Calculated properties

compound & symmetry & method & electron Fermi-surface complexity factor calculated with the HSE06 hybrid functional & minimum eigenvalue of the electron effective mass tensor at the HSE06 level [m0] & me* (HSE06, heaviest direction) [m0] & assured electron complexity factor (HSE06) & assured electron DOS mass mde calculated with the HSE06 hybrid functional [m0] & minimum vertical separation between the two lowest conduction bands near the CBM (HSE06, up to 5 eV) [eV] \\
\hline
CdSb₂O₆ & P3̄1m & HSE06 & 1 & 0.26 & 0.32 & 1 & 0.28 & 4.37 \\